Calculated properties

With DFT-PBEsol, we obtain for Ruddlesden-Popper barium orthostannate(001) surface [No. 139] (film 13.3 angstroms in thickness) a surface energy γ of 0.52 J/m2.

With DFT-PBE, we obtain for the (100) surface of tetragonal ZrOS [P4/nmm] (3.6 Å film) a VBM depth below vacuum of 6.41 eV.

With PBE+D4, we obtain for a 2D form of rhombohedral antimony selenide (1L) a cleavage energy of 0.40 J/m2.

With DFT-PBEsol, we obtain for ordered W0.5Mo1.5N(100) surface [No. 44] (film 4.2 angstroms in thickness) a work function of 3.97 eV.